* fluorine-terminated m-HfO<sub>2</sub>(-111) with a F surface density of 18.3 nm⁻², ligand transfer F* + B(OCH3)3 → OCH3* + BF(OCH3)2, which hands OCH3 to a top Hf atom (originally bonded to 5 F and 3 O), 1.31 nm² cell: r2SCAN+rVV10 (remark: other bonds change too; the product has a lower form; the starting site has a lower form; the surface is metastable, as it has a lower form) r(O–Hf) for the newly formed bond, product 1.88 Å